{"formula": "monoclinic TiMg2O4", "sg": "No. 8", "xc": "r²SCAN", "magnetic moment [μB per atom]": 0.00}
{"formula": "rhombohedral Sb4Te2S", "sg": "No. 166", "xc": "vdW-DF3-opt2", "magnetic moment [μB per atom]": 0.00}
{"formula": "TiSbTe4", "sg": "P3", "xc": "r2SCAN+rVV10", "remark": "the magnetic order is undecided", "magnetic moment [μB per atom]": 0.01}
{"formula": "tetragonal Ni2MgCuO4", "sg": "No. 140", "xc": "r2SCAN+U", "magnetic moment [μB per atom]": 0.00}